Computed values

Ir4Co5, slab model of the (110) surface, about 11 Å thick ({100} on the underlying cubic axes), with Ru for the outermost Co
functional: r²SCAN
remark: doubtful
work function φ: 5.26 eV

TiRh8, (110) film, about 11 Å thick ({100} on the underlying cubic axes)
functional: N12
work function φ: 4.56 eV

Pd2B (Pnnm, No. 58), (0 0 1) surface, 6.2 Å film
functional: LDA
work function φ: 5.14 eV

alpha-uranium disilicide, (1 0 0) surface, 5.8 Å film
functional: r²SCAN
work function φ: 3.63 eV
expt.: USi2 (phase not stated): work function 3 eV (thermionic emission)

NbNi8 (I4/mmm, No. 139), (1 0 0) surface, 15.0 Å film
functional: PBEsol
work function φ: 4.87 eV

Mn2CoSb (F-43m, No. 216), (1 1 0) surface, 6.3 Å film
functional: SCAN+rVV10
remark: doubtful
work function φ: 4.48 eV

LaPdCuSn2 (P4/nmm, No. 129), (1 0 0) surface, 9.0 Å film
functional: r2SCAN+rVV10
work function φ: 4.19 eV

PtNi2Ge4 (R-3m, No. 166), (10-11) surface, 9.8 Å film
functional: LDA
work function φ: 4.89 eV

ScHfRhCo (F-43m, No. 216), (1 1 0) surface, 11.2 Å film
functional: optB86b-vdW
work function φ: 4.25 eV

Hf4MoPd (P4/mmm), (110) surface, 4.7 Å film
functional: r2SCAN+D3(BJ)
work function φ: 4.13 eV

CoPt2 (I4/mmm, No. 139), (1 0 0) surface, 5.4 Å film
functional: HISS
work function φ: 5.27 eV

Ta3TiC4, (11-20) film, about 8 Å thick ({110} on the underlying cubic axes), with W for the outermost Ta
functional: EV93
work function φ: 3.88 eV

Ti2RuCoSi2 (Pmn2_1, No. 31), (0 1 0) surface, 12.2 Å film
functional: r²SCAN
work function φ: 4.82 eV

LuFe4Ge2, slab model of the (100) surface, about 10 Å thick, with Si for the outermost Ge
functional: r²SCAN
remark: doubtful
work function φ: 4.55 eV

Rh5Ge2Si (Pbam), (100) surface, 13.4 Å film
functional: HSE06
work function φ: 4.56 eV

YZr5In6 (Immm), (001) surface, 6.7 Å film
functional: HSE06
work function φ: 3.91 eV

AgAs2 (P2_1/c, No. 14), (1 1 0) surface, 11.9 Å film
functional: LDA
work function φ: 5.11 eV

HfTa2Al2, (100) film, about 11 Å thick (on the ordered crystal's own axes), with Ga for the outermost Al
functional: HSE06
work function φ: 4.17 eV

hafnium diantimonide (HfSb2) (Pnnm, No. 58), (0 1 0) surface, 3.7 Å film
functional: r²SCAN
work function φ: 4.12 eV

Mn2Fe2Co (Fmmm), (010) surface, 5.9 Å film
functional: PBEsol
remark: doubtful
work function φ: 4.84 eV

VNi (P4/mmm, No. 123), (1 1 0) surface, 7.0 Å film
functional: r²SCAN
work function φ: 4.44 eV

Ir4InSe8 (F-43m, No. 216), (0 0 1) surface, 5.3 Å film
functional: PBEsol
work function φ: 4.50 eV

CaNi2SiAs (I4mm, No. 107), (1 0 0) surface, 7.9 Å film
functional: HSE06
work function φ: 4.20 eV

Co2SnGe (P2_1/c, No. 14), (0 0 1) surface, 8.1 Å film
functional: HISS
work function φ: 4.66 eV